DFT results

Q: What does HSE06 give for the H–Pd complex (Hᵢ–Pd_Si) in c-Si (charge 0, spin 1/2, about C1 symmetry, nucleus: Si with 3 Si at 2.33 to 2.37 Å, 1 Pd at 2.41 Å and 1 H at 2.57 Å, with the most spin)?
A: The net spin on the atom (in its Voronoi cell) is 0.243 electrons, the net s spin on the atom (in its PAW sphere) is 0.018 electrons and the net p spin on the atom (in its PAW sphere) is 0.094 electrons.

Q: What does CCSD(T)//PBE0-D3(BJ) give for the gas-phase reaction SnMe(NMe2)3 + NH3 → SnMe(NH2)(NMe2)2 + HNMe2 (remark: not checked against measurements)?
A: The reaction enthalpy at 298 K is 3.4 kJ/mol.

Task: estimate the scalar-relativistic Hartree-Fock result for a free pair of neutral fluorine and arsenic atoms (lowest electronic state found, relative to the separate atoms) (remark: not checked against measurements).
Answer: interaction energy (1 Å apart) 39.56 eV, interaction energy (1.1 Å apart) 20.85 eV, interaction energy (1.2 Å apart) 10.06 eV, interaction energy (1.3 Å apart) 3.948 eV, interaction energy (1.4 Å apart) 0.573 eV and interaction energy (1.5 Å apart) -1.185 eV

Task: estimate the rev-vdW-DF2 result for the elementary step MoO₂(NH₂)Br₂* → MoO₂(NH₂)Br* + Br* on β-Mo₂N(001) (Mo/N termination) (remark: this method missed its lab check).
Answer: activation barrier from the adsorbed reactant 0.08 eV